When Zn₀.₄₂Ge₀.₂₅In₀.₁₇Al₀.₁₆Ox glass is calculated with r²SCAN+rVV10 (remark: a learned potential made the glass; this method failed its lab check; its conductivities tend to be low), the thermal conductivity (Allen-Feldman, 100 K) is 0.417 W/m-K, the thermal conductivity (Allen-Feldman, 150 K) is 0.543 W/m-K, the thermal conductivity (Allen-Feldman, 200 K) is 0.627 W/m-K, the thermal conductivity (Allen-Feldman, 250 K) is 0.684 W/m-K, the thermal conductivity (Allen-Feldman, 400 K) is 0.775 W/m-K and the thermal conductivity (Allen-Feldman, 500 K) is 0.803 W/m-K.

When SiO₂-CaO glass (44.6 mol% CaO, balance SiO₂) is calculated with r²SCAN+rVV10 (remark: a learned potential made the glass; this method failed its lab check; its conductivities tend to be low), the thermal conductivity (Allen-Feldman, 600 K) is 0.946 W/m-K.

We ran HSE06 hybrid DFT on lead substituting for silicon in silicon-oxygen glass (33.3 at.% Si and 66.7 at.% O) (averaged over sites) (remark: this method failed its lab check; a learned potential made the glass; HSE06 spreads holes too much in silica) and found that its effective U for charge state -1 is 0.67 eV.

We ran r²SCAN+rVV10 on ZnSnGaOx glass (Zn:Sn:Ga = 76:18:6) (remark: a learned potential made the glass) and found that its mass density is 5.840 g cm⁻³, its Young's modulus E is 98.827 GPa, its mean cationic coordination number ⟨CN⟩ is 4.528, its average nearest-neighbor bond length is 1.999 Å and its formation energy is -1.629 eV atom⁻¹.

When amorphous Ge24Sb8Te68 is calculated with r²SCAN+rVV10 (remark: a learned potential made the glass; this method failed its lab check; its conductivities tend to be low), the thermal conductivity (Allen-Feldman, 100 K) is 0.124 W/m-K, the thermal conductivity (Allen-Feldman, 150 K) is 0.129 W/m-K, the thermal conductivity (Allen-Feldman, 200 K) is 0.130 W/m-K, the thermal conductivity (Allen-Feldman, 250 K) is 0.131 W/m-K, the thermal conductivity (Allen-Feldman, 400 K) is 0.132 W/m-K and the thermal conductivity (Allen-Feldman, 500 K) is 0.132 W/m-K.

When glassy Cu–La (51 at.% Cu and 49 at.% La) is calculated with r2SCAN meta-GGA (remark: a learned potential made the glass; this method failed its lab check), the total thermal conductivity κ_tot at 600 K is 10.7 W/m-K.

When amorphous Hf52Al48 oxynitride with 20% N is calculated with r2SCAN meta-GGA (remark: a learned potential made the glass), the low-frequency dielectric constant is 15.261.

When amorphous Al91Mg9 oxide is calculated with r²SCAN+rVV10 (remark: a learned potential made the glass), the harmonic vibrational heat capacity per unit mass at 100 K is 0.221 J g⁻¹ K⁻¹, the harmonic vibrational heat capacity per unit mass at 150 K is 0.398 J g⁻¹ K⁻¹, the harmonic vibrational heat capacity per unit mass at 200 K is 0.557 J g⁻¹ K⁻¹, the harmonic vibrational heat capacity per unit mass at 250 K is 0.688 J g⁻¹ K⁻¹, the harmonic vibrational heat capacity per unit mass at room temperature is 0.792 J g⁻¹ K⁻¹ and the harmonic vibrational heat capacity per unit mass at 400 K is 0.935 J g⁻¹ K⁻¹.

We ran r²SCAN+rVV10 on Hf₀.₇₁Al₀.₂₉Ox glass (remark: a learned potential made the glass; this method failed its lab check; its conductivities tend to be low) and found that its thermal conductivity (Allen-Feldman, 600 K) is 1.03 W/m-K.

When indium tin gallium oxide glass (In₀.₇₅Sn₀.₁₅Ga₀.₁O₁.₅₇₅) is calculated with r²SCAN+rVV10 (remark: a learned potential made the glass; this method failed its lab check; its conductivities tend to be low), the thermal conductivity (Allen-Feldman, 100 K) is 0.451 W/m-K, the thermal conductivity (Allen-Feldman, 150 K) is 0.594 W/m-K, the thermal conductivity (Allen-Feldman, 200 K) is 0.694 W/m-K, the thermal conductivity (Allen-Feldman, 250 K) is 0.762 W/m-K, the thermal conductivity (Allen-Feldman, 400 K) is 0.867 W/m-K and the thermal conductivity (Allen-Feldman, 500 K) is 0.897 W/m-K.

When amorphous Zr77Nb23 oxide is calculated with r²SCAN with HSE06's shift (remark: a learned potential made the glass), the theoretical Tauc gap is 4.553 eV and the refractive index n at λ = 633 nm is 2.204.

We ran HSE06 hybrid DFT on Al₀.₆₆Si₀.₂₃Ta₀.₁₁Ox glass (remark: a learned potential made the glass) and found that its theoretical gap with tail states is 5.162 eV.

We ran HSE06 hybrid DFT on iron substituting for magnesium in calcium-magnesium-silicon-oxygen glass (10 at.% Ca, 10 at.% Mg, 20 at.% Si and 60 at.% O) (averaged over sites) (remark: this method failed its lab check; a learned potential made the glass; HSE06 spreads holes too much in silica) and found that its transition level ε(+/0) measured from the VBM is 2.33 eV, its transition level ε(+/0) measured down from the CBM is 3.40 eV, its transition level ε(0/-) measured from the VBM is 5.28 eV and its transition level ε(0/-) measured down from the CBM is 0.45 eV.

When amorphous Zn65Mg21Ga7W7 oxide is calculated with r²SCAN+rVV10 (remark: a learned potential made the glass), the mass density is 5.34 g cm⁻³.

We ran r²SCAN+rVV10 on amorphous Pb50Zr50 oxide (remark: a learned potential made the glass; this method failed its lab check; its conductivities tend to be low) and found that its thermal conductivity (Allen-Feldman, 600 K) is 0.607 W/m-K.

When Si–As–Se glass (29 at.% Si, 38 at.% As and 33 at.% Se) is calculated with r²SCAN+rVV10 (remark: a learned potential made the glass; this method failed its lab check; its conductivities tend to be low), the thermal conductivity (Allen-Feldman, 100 K) is 0.144 W/m-K, the thermal conductivity (Allen-Feldman, 150 K) is 0.157 W/m-K, the thermal conductivity (Allen-Feldman, 200 K) is 0.163 W/m-K, the thermal conductivity (Allen-Feldman, 250 K) is 0.167 W/m-K, the thermal conductivity (Allen-Feldman, 400 K) is 0.172 W/m-K and the thermal conductivity (Allen-Feldman, 500 K) is 0.173 W/m-K.